First-principles data

Ga₂Cu₃Pd₄, (101̄0)-oriented film, around 7 Å in thickness, indices relative to the ordered structure's axes, outermost Cu exchanged for Ag by mTASK => density of states within about 0.2 eV of the Fermi level 0.335 states/eV per atom
(010)-oriented InCuY₄ surface in P2₁/m, 13.9 Å thin film by r²SCAN => density of states within about 0.2 eV of the Fermi level 1.046 states/eV per atom
(100)-oriented FeCrV surface in P4/nmm, 7.1 Å thin film by GGA-PBEsol (remark: doubtful) => density of states within about 0.2 eV of the Fermi level 0.992 states/eV per atom, spin polarisation near the Fermi level -15.20 %, largest spin moment on one atom 2.501 μB
RhFe₂Zr₃, (110)-oriented film, film thickness ~9 Å, {110}-oriented with respect to the parent cubic axes by HSE => density of states within about 0.2 eV of the Fermi level 0.406 states/eV per atom, spin polarisation near the Fermi level -12.38 %, largest spin moment on one atom 2.452 μB
(101̄0)-oriented Al₄CuNi surface in P3̄m1, 7.3 Å thin film by MS0 => density of states within about 0.2 eV of the Fermi level 0.412 states/eV per atom
CoFeMn₂ in I4/mmm by GGA-PBEsol (remark: doubtful) => density of states within about 0.2 eV of the Fermi level 1.120 states/eV per atom, mean Fermi velocity 3.190 10⁵ m/s, spin polarisation near the Fermi level 33.80 %, largest spin moment on one atom 1.137 μB
(101)-oriented Mg₄Sr surface in I4/m, 12.8 Å thin film by vdW-DF3-opt2 => density of states within about 0.2 eV of the Fermi level 0.614 states/eV per atom
Rh₄Ru in R3̄m by r²SCAN => density of states within about 0.2 eV of the Fermi level 1.152 states/eV per atom